{"compound": "wurtzite AlN", "system": "Li-on-Al substitution neighboring a S-on-N substitution, charge 0, spin 1/2, about Cs symmetry, nucleus: S with 1 Li at 2.17 Å and 3 Al at 2.19 to 2.26 Å, part of the defect, 3.12 Å from the atom with the most spin", "method": "HSE06", "remark": "the isotropic part lacks core polarization", "³³S Fermi contact hyperfine coupling [MHz]": 11.9, "anisotropic ³³S hyperfine parameter b (A∥ = a + 2b) [MHz]": 4.64}
{"compound": "amorphous Ga-Zn oxide (Ga:Zn = 5:1)", "system": "O atom (bonded to 2 Ga and 1 Zn; 3.66 Å from the defect) at an O vacancy holding one H (charge -1; as H on metal; the missing O was bonded to 3 Ga; nearest metals Ga at 1.6 Å, Ga at 2.1 Å, Ga at 2.2 Å, Zn at 3.2 Å and Ga at 3.6 Å)", "method": "LAK on r²SCAN geometries", "remark": "such values missed their lab check; a learned potential made the glass; metals trap two of the electrons", "nuclear quadrupole coupling constant C_Q of ¹⁷O [MHz]": 4.00}
{"compound": "otherwise clean InN(11-20) surface", "system": "reaction H2(g) + C2H5* → H* + C2H6(g) (exchange with a surface group; the molecule's H atom bonds to the surface group's C atom, and the rest of the molecule stays on the surface) at a surface In atom, a neighbouring N bears H, 1.40 nm² cell", "method": "RPBE//r²SCAN+rVV10", "remark": "not checked against measurements", "activation energy from the adsorbed state [eV]": 1.45, "ETS relative to separated reactants [eV]": 1.52, "ΔE‡_rev (adsorbed products) [eV]": 1.78, "Ea,overall incl. desorption (largest energy increase from any state to a later one) [eV]": 1.52}
{"compound": "TaC", "space_group": "No. 225", "system": "La diffusion by exchange with a vacancy, on Ta's site, paired with a vacancy of Ta", "method": "RPBE on r²SCAN geometries", "remark": "the same calculation in r2SCAN missed its lab check", "Ea for diffusion at constant cv [eV]": 4.77}
{"compound": "alpha-quartz GeO2", "space_group": "P3121", "system": "vacancy of Ge next to interstitial H, charge 0, spin 1/2, about C1 symmetry, nucleus: O with 2 Ge at 1.74 to 1.75 Å, 2.9 Å from the atom with the most spin", "method": "PBEsol on HSE06 geometries", "¹⁷O isotropic hyperfine coupling constant [MHz]": -5.12, "uniaxial hyperfine constant b of the oxygen-17 nucleus (A∥ = a + 2b) [MHz]": -3.14, "e²qQ/h for ¹⁷O [MHz]": -7.29, "spin density integrated over the atom's Voronoi cell [electrons]": 0.018}
{"compound": "cubic Y2O3", "space_group": "Ia-3", "system": "Al on Y's site next to a vacancy of O, charge -1, spin 1/2, on the Y site with 6 O at a mean 2.28 Å, about C1 symmetry, nucleus: O with 4 Y at 2.25 to 2.34 Å, 4.35 Å from the atom with the most spin", "method": "PBEsol on HSE06 geometries", "¹⁷O isotropic hyperfine coupling constant [MHz]": -6.54, "uniaxial hyperfine constant b of the oxygen-17 nucleus (A∥ = a + 2b) [MHz]": -1.18, "e²qQ/h for ¹⁷O [MHz]": -0.79, "spin density integrated over the atom's Voronoi cell [electrons]": 0.027}
{"compound": "hydroxylated α-cristobalite SiO2(101) (single silanols, 4.9 OH/nm²)", "system": "reaction O-InEt2* + H2O → O-InEt(OH)* + C2H6 (co-reactant's ligand exchange; following O-H* + InEt3 → O-InEt2* + C2H6; the grafted In is bonded to one O and one OH of the surface), 1.63 nm² cell", "method": "transition-state theory on r²SCAN+rVV10", "remark": "this method missed its lab check on barriers", "base-10 logarithm of the forward reaction rate constant (s⁻¹) from the adsorbed complex at 300 °C": 3.8, "base-10 logarithm of the forward reaction rate constant (s⁻¹) from the adsorbed complex at 400 °C": 5.0}
{"compound": "gaseous WCl5(OSiMe3)", "system": "name: pentachloro(trimethylsiloxo)tungsten", "method": "ωB97M-V//ωB97X-D3(BJ)", "contribution of chlorine 3p atomic orbitals to the molecular orbital that loses an electron on vertical ionization [%]": 99, "RMS radius of the orbital vacated by vertical ionization [angstrom]": 2.1}
{"compound": "process FeBr2(CO)2(g) + e⁻ → FeBr(CO)2(g) + Br⁺(g) + 2e⁻", "method": "CCSD(T)//ωB97X-D3(BJ)", "remark": "not checked against measurements; a ground state's spin is unsure", "thermochemical reaction threshold ΔE(0 K) [eV]": 14.55}
{"compound": "reduced-density amorphous InGaZnO4 (ρ = 5.53 g cm⁻³)", "system": "O atom (neighbours Ga at 1.82 Å (which has 4 O), Zn at 1.89 Å (4 O), Zn at 1.90 Å (5 O)), defect-free, quenched sample 6, 1 eV broadening, energy scale calibrated to ZnO's measured peak", "method": "r²SCAN with a full core hole", "remark": "not checked against measurements; a learned potential made the glass", "O K-edge XAS peak cross-section (1st of 3 peaks) [Mb]": 1.11, "absolute height of the 2nd of 3 peaks in the oxygen K-edge absorption spectrum [Mb]": 1.05, "O K-edge absorption cross section at the 3rd of 3 peaks [Mb]": 0.43}
{"compound": "near-interface N_O plus F in an a-SiO2/a-InGaZnO4 stack", "system": "6.5 Å into the amorphous InGaZnO4 from interface 1", "method": "r2SCAN", "remark": "one site in one model; a metastable level in HSE06; the glass itself may hold the carrier; includes a wider rearrangement of the stack; an unsure charge correction; the same calculation in HSE06 missed its lab check", "(+6/+5) charge transition level above the VBM of amorphous InGaZnO4 [eV]": 0.89}
{"compound": "amorphous mixed oxide of indium, gallium and zinc in the atomic proportions 5:1:6", "system": "H atom (neighbours Zn at 1.58 Å (which has 3 O), In at 2.00 Å (4 O); nearest O at 2.45 and 2.76 Å) at an O vacancy holding one H (charge 0; as H on metal; the missing O was bonded to 2 In and 2 Zn; nearest metals In at 1.7 Å, In at 2.1 Å, Zn at 2.5 Å, Zn at 2.7 Å and Zn at 2.9 Å)", "method": "LAK on r²SCAN geometries", "remark": "not checked against measurements; a learned potential made the glass; it may ionize in a larger cell; this form is never the stable one in HSE06", "¹H a_iso [MHz]": 63, "principal hyperfine parameter Aii of ¹H (smallest in magnitude) [MHz]": 58.6, "A_mid(¹H) (hyperfine principal value of intermediate magnitude) [MHz]": 59.2, "A_max(¹H) (hyperfine principal value of largest magnitude) [MHz]": 71.1}
{"compound": "the gas-phase ion-pair formation e⁻ + LaCp2Br → LaCp2⁺ + Br⁻ + e⁻", "method": "B2GP-PLYP-D3(BJ)//ωB97X-D3(BJ)", "remark": "not checked against measurements", "thermochemical reaction threshold ΔE(0 K) [eV]": 6.23}
{"compound": "hydroxylated rutile SnO2(110), with 4.7 terminal OH and 4.7 bridging OH per nm²", "system": "etch step *Sn + *OH + HBr(g) → *Sn-Br + H2O(g) (HBr turning OH into H2O), 1.29 nm² cell", "method": "r²SCAN+rVV10", "remark": "sensitive to the slab's thickness; the saddle covers only a later part of the step", "change in surface-normal dipole per cell at the TS vs. the pre-reaction surface (outward positive) [e Å]": -0.24}
{"compound": "3C-GaP", "system": "Rh-on-Ga substitution, net spin 3 μB at charge -1 and 2 μB at charge -2", "method": "HSE06", "remark": "such energies were too low in their lab check", "vertical luminescence energy for conduction-band electron capture, initial defect charge -1 [eV]": 0.27, "E_opt (vertical), electron photoionization to the conduction band from charge -2 [eV]": 0.67, "vertical PL energy, valence band hole captured by the defect at q = -2 [eV]": 1.59, "vertical optical ionization energy, hole to the valence band, initial charge state -1 [eV]": 1.99}
{"compound": "otherwise H-passivated Si(001)-2×1 surface with rebonded SB steps", "system": "reaction Si2Cl6(g) → SiCl3* + SiCl3* (dissociative adsorption) at two neighbouring rebonded atoms at a step's foot (bare Si and bare Si), 4.73 nm² cell", "method": "HSE06-D3(BJ)//r²SCAN+rVV10", "remark": "not checked against measurements", "precursor-state adsorption energy before reaction (negative = bound) [eV]": -1.66, "ΔE_rxn from the separated reactants to the product [eV]": -3.50}
{"compound": "O-vacancy defect near the Hf0.5Zr0.5O2(100) (orthorhombic)/Al2O3 (amorphous) interface", "system": "4.2 Å into the amorphous Al2O3 from interface 1, at a site bonded to 3 Al", "method": "HISS", "remark": "one site in one model; not converged with the cell's size; a lower structure may be missing; the same calculation in HSE06 missed its lab check", "Et − EV (+2/0, o-Hf0.5Zr0.5O2) [eV]": 4.37}
{"compound": "SiH2Cl2* → SiHCl2* + H* on CoSi2(111), Si-terminated, 3.6 CO nm⁻² precoverage", "system": "1.12 nm² cell", "method": "harmonic transition-state theory on optB88-vdW//rev-vdW-DF2", "remark": "the same calculation in rev-vdW-DF2 missed its lab check on clean surfaces' barriers", "log₁₀ of the forward rate constant kf (s⁻¹) at 200 °C": 2.9, "log₁₀ of the forward rate constant kf (s⁻¹) at 300 °C": 4.5, "log₁₀ of the forward rate constant kf (s⁻¹) at 400 °C": 5.6, "log10 of the reverse reaction rate per site in s⁻¹ at unit coverages and 300 °C": 2.6, "common logarithm of the reaction probability per surface collision from the gas phase at 300 °C, layer blocking not included": -6.6}
{"compound": "Ga2O3 in the amorphous state", "system": "O atom (bonded to 3 Ga; 3.68 Å from the defect) at interstitial H (charge -1; as H on metal; nearest metals Ga at 1.5 Å, Ga at 2.6 Å, Ga at 3.4 Å, Ga at 3.4 Å and Ga at 3.5 Å)", "method": "r2SCAN", "remark": "not checked against measurements; a learned potential made the glass; usually not the lowest form at this charge; without the cell's charged background, about 0.2 eV higher per unit of positive charge; with the core hole its sign may differ", "initial-state ΔBE(O 1s) vs. the O mean in the defect-free film [eV]": -0.21, "initial-state O 1s core-level binding energy shift relative to the same atom in the defect-free structure [eV]": 0.09}
{"compound": "Hf_Si point defect near the HfO2/Si(001) interface", "system": "1.3 Å into the Si from interface 2, the lower (001) face of Si against HfO2, at a site bonded to 4 Si", "method": "r2SCAN", "remark": "one site in one model; includes a wider rearrangement of the stack; not converged with the cell's size; its depth differs with its charge", "disproportionation energy U_eff for 2 D^q → D^(q+1) + D^(q−1), q = +1 [eV]": -0.82}
{"compound": "interstitial H near the interface of Al2O3 on cation-terminated In0.5Ga0.5As(001)", "system": "0.4 Å into the amorphous Al2O3 from interface 1, the upper cation-terminated (001) face of In0.5Ga0.5As against Al2O3, bonded to 1 O at charge +1, bonded to 1 In at charge -1, Fermi level at the VBM of In0.5Ga0.5As, against H2 molecules", "method": "HISS", "remark": "one site in one model; not checked against measurements", "formation energy, charge state +1 [eV]": -0.95}
{"compound": "Sc- and Cl-doped o-ZrO2 (Pca2₁), Sc on 6.25% of cation sites and Cl on 3.12% of anion sites", "system": "stress-free, one quasi-random Zr30Sc2O62Cl2 cell, lowest unconstrained path found for polarization reversal in 32 formula units", "method": "r²SCAN+rVV10", "VTS per cation [Å3]": 34.10, "calculated band-gap energy (at the transition state) [eV]": 4.19}
{"compound": "amorphous In-Ga-Zn oxide (In:Ga:Zn = 1:2:1)", "system": "Ga atom (bonded to 5 O; 3.74 Å from the defect) at interstitial H (charge -1; as H on metal; nearest metals Ga at 1.6 Å, Ga at 2.7 Å, Zn at 2.7 Å, Zn at 3.0 Å and Zn at 3.3 Å)", "method": "r2SCAN", "remark": "such values missed their lab check; a learned potential made the glass; usually not the lowest form at this charge", "C_Q (e²qQ/h) of ⁷¹Ga [MHz]": 17.4, "quadrupole asymmetry parameter η": 0.41}
{"compound": "clean (001) surface of monoclinic WO3", "system": "ordered monolayer of the phosphonic acid C6H2F5O3P (R-PO(OH)2 → RPO3H* + H*, R = pentafluorophenyl, H* on a surface anion), 3.69 molecules per nm², 2 per cell", "method": "rev-vdW-DF2", "remark": "protons moved, so the layer isn't quite the equation's product", "mean number of surface anchoring bonds [per molecule]": 1, "average distance from the adsorbate's O to the surface W atoms it is bonded to [angstrom]": 2.23}